Calculated properties

Formula & Symmetry & Theory & Remark & Hole mass (harmonic mean over directions) [m_e] \\
\hline
ordered In$_{0.5}$Al$_{1.5}$O$_3$ & Cm & r2SCAN+rVV10 & - & 2.877 \\
BaCsSb & P4/nmm & DFT-PBEsol & doubtful & 1.111 \\
Br$_2$Cl$_4$HfNa$_2$ & I4/m & AM05 & doubtful & 2.221 \\
BrTeTl$_3$ & C2/m & r2SCAN+SOC & - & 0.851 \\